DD-PBE0 on HSE06 geometries run on wurtzite ZnO (space group P63mc), Sn on Zn's site next to a vacancy of Zn, charge +1, spin 1/2, about C1 symmetry, nucleus: Zn with 4 O at 1.93 to 2.01 Å, 2.01 Å from the atom with the most spin finished: zinc-67 nuclear quadrupole coupling constant (NQCC) = 17.0 MHz, Voronoi atomic spin population ρ = 0.008 electrons
DD-PBE0 on HSE06 geometries run on InGaZnO4 (space group P2/m), Si on Ga's site next to a vacancy of In, Ga and Zn ordered in rows, charge -1, spin 1/2, on the In site with 6 O at a mean 2.19 Å, about C1 symmetry, nucleus: Zn with 5 O at 1.96 to 2.18 Å, 2.02 Å from the atom with the most spin finished: zinc-67 nuclear quadrupole coupling constant (NQCC) = 7.05 MHz, Voronoi atomic spin population ρ = 0.006 electrons